Computed values

P21/c monoclinic phase of ZrO$_{2}$ with Mg dopants at 3.12% of cation sites and charge-neutralizing O vacancies at 1.56% of sites, in-plane lattice fixed to the polar phase's (001) plane at 0% biaxial strain, most stable orientation of this phase, one Zr$_{31}$MgO$_{63}$ special quasirandom structure
functional: r2SCAN+rVV10
average Bader charge per Mg atom: 1.77 e
average Bader charge per Zr atom: 2.68 e
average Bader charge per O atom: -1.35 e